{"compound": "CsCl-type ScCu", "method": "r²SCAN+rVV10", "enthalpy of formation [eV atom⁻¹]": -0.26}
{"compound": "orthorhombic Dy3GaO6", "space_group": "Cmc21", "method": "r²SCAN+rVV10", "enthalpy of formation [eV atom⁻¹]": -3.53}
{"compound": "rhombohedral PbSnTe2", "space_group": "R-3m", "method": "r²SCAN+rVV10", "enthalpy of formation [eV atom⁻¹]": -0.38}
{"compound": "orthorhombic RbGe3As3", "space_group": "Pnma", "method": "HSE06", "enthalpy of formation [eV atom⁻¹]": -0.23}